compound  case  theory  remark  result
zinc oxide ZnO  nitrogen–hydrogen complex (N(O)–H(i)), charge 0, Cs symmetry, local vibrational mode: the highest of 3, mainly a stretch of N-H  RPBE at r2SCAN's lattice  -  harmonic vibrational wavenumber 3248 cm-1
Al + Ta system (two neutral atoms in free space)  sign convention: + for a positive Ta end, state: lowest found  scalar-relativistic r2SCAN  -  μ at 1.2 Å separation 2.00 D; μ at 1.3 Å separation 2.38 D; μ at 1.4 Å separation 2.47 D; μ at 1.5 Å separation 2.39 D; μ at 1.6 Å separation 2.12 D; μ at 1.8 Å separation 1.42 D
perovskite cell of 8 SrTiO3 units with 4 of its strontium atoms replaced by calcium  one quasi-random cell, (001) film at -2% biaxial strain, space group P42mc, pseudocubic axes a ≤ b  GGA-PBEsol  not checked against measurements; the perovskite cell's tilts and polarity may come from its cation order; for one orientation of the dopants; the cell is polar, so this may be a frozen ferroelectric's response; omits the quantum motion that keeps real SrTiO3 non-polar; includes local shifts around the defects  ionic polarization calculated from formal charges 40.8 μC cm⁻²
amorphous Ga-Zn mixed oxide with a molar Ga-to-Zn ratio of 1:2  Zn atom (neighbours O at 1.95, 2.02, 2.05 and 2.05 Å; nearest metal Zn at 2.77 Å), defect-free quenched configuration #1  r²SCAN  not checked against measurements; a learned potential made the glass  initial-state chemical shift of the Zn 1s binding energy from its mean in the defect-free film 0.14 eV